Calculations on antipolar orthorhombic (Pbca) ZrO2 with Ag on 6.25% of the cation sites and compensating vacancies on 4.69% of the O sites (stress-free, one quasi-random Zr30Ag2O61 cell) with r²SCAN+rVV10 yield an average Bader charge of Ag of 0.64 e, an average Bader charge of Zr of 2.68 e and an average Bader charge of O of -1.34 e.